Task: estimate the rev-vdW-DF2 result for the dissociation of adsorbed Hf(NH2)Br2 into adsorbed Hf(NH)Br2 and H on the Hf/N-terminated HfN(100) surface (remark: this method puts whole depositions too far uphill).
Answer: reaction energy at infinite separation of the adsorbed species -0.36 eV